Computed values

Q: What does TM give for Mo4W5 (P-3m1)?
A: The N(E) within ~0.2 eV of EF is 0.500 states/eV per atom.

Q: What does WC give for SnSi7 (P3m1) (under uniaxial strain of -2.4% in the [1-100] direction, other dimensions fixed)?
A: The N(E) within ~0.2 eV of EF is 0.103 states/eV per atom.

Task: estimate the WC result for MgZr3Zn2NiAl2 (Amm2).
Answer: N(E) within ~0.2 eV of EF 0.360 states/eV per atom

Q: What does HSE06 give for ZrCu2Sn2 (I4/mmm)?
A: The N(E) within ~0.2 eV of EF is 0.326 states/eV per atom, the GH is 11.07 GPa, the isotropic Young's modulus in the Voigt–Reuss–Hill (VRH) scheme is 32.02 GPa, the elastic constant C11 is 108.5 GPa, the elastic constant C12 is 106.5 GPa and the elastic constant C13 is 84.52 GPa.

Task: estimate the r2SCAN result for TiZrC2 (R-3m).
Answer: N(E) within ~0.2 eV of EF 0.135 states/eV per atom, direction-averaged Drude plasma frequency 3.531 eV, unscreened plasma energy in the basal plane 3.463 eV, unscreened plasma frequency along c 3.664 eV, ρ × λ (directional average) 27.02 10⁻¹⁶ Ω m² and basal-plane resistivity scaling figure of merit (ρ0λ) 28.74 10⁻¹⁶ Ω m²

Task: estimate the PBEsol result for IrPdSi (F-43m).
Answer: N(E) within ~0.2 eV of EF 0.348 states/eV per atom, average Fermi velocity 8.609 10⁵ m/s, GH 84.17 GPa, isotropic Young's modulus in the Voigt–Reuss–Hill (VRH) scheme 225.3 GPa, elastic constant C11 417.0 GPa and elastic constant C12 139.3 GPa

Q: What does HSE06 give for NiCo2SiGe (P-6m2) (at 6 GPa)?
A: The N(E) within ~0.2 eV of EF is 0.397 states/eV per atom.

Q: What does SCAN give for LaRh2AsP (I4mm)?
A: The N(E) within ~0.2 eV of EF is 0.711 states/eV per atom.

Q: What does HSE06 give for Ti2W3C5 (Amm2)?
A: The N(E) within ~0.2 eV of EF is 0.472 states/eV per atom.

Q: What does LAK give for YNbGa (P4/nmm) (at the lattice parameters of YNbSi)?
A: The N(E) within ~0.2 eV of EF is 0.542 states/eV per atom.

Task: estimate the HSE12s result for indium(I) sulfide (P-3m1).
Answer: N(E) within ~0.2 eV of EF 0.278 states/eV per atom and average Fermi velocity 8.626 10⁵ m/s

Q: What does PBEsol give for HfNb2N (P4/nmm) (+3% (001) biaxial strain, out-of-plane dimension fixed) (remark: doubtful: the average over energy may be far from the value at the Fermi level itself, and can even change the other way)?
A: The N(E) within ~0.2 eV of EF is 0.730 states/eV per atom.

Task: estimate the r2SCAN+rVV10 result for Ta2Ge (I4/mcm).
Answer: N(E) within ~0.2 eV of EF 0.558 states/eV per atom

Task: estimate the PBEsol result for Ti3Pt4 (I4/mmm).
Answer: N(E) within ~0.2 eV of EF 0.781 states/eV per atom, GH 62.36 GPa, isotropic Young's modulus in the Voigt–Reuss–Hill (VRH) scheme 169.1 GPa, elastic constant C11 226.1 GPa, elastic constant C12 195.8 GPa and elastic constant C13 151.3 GPa

Task: estimate the rev-vdW-DF2 result for CaAg3Ga2 (Cmmm) (ε_biax = -1% in the (001) plane).
Answer: N(E) within ~0.2 eV of EF 0.341 states/eV per atom, E_strain 0.636 meV per atom and mean biaxial stress (tension positive) -1.403 GPa

Q: What does LDA give for CsCl-type iron monosilicide (at 9 gigapascals)?
A: The N(E) within ~0.2 eV of EF is 0.358 states/eV per atom and the average Fermi velocity is 2.165 10⁵ m/s.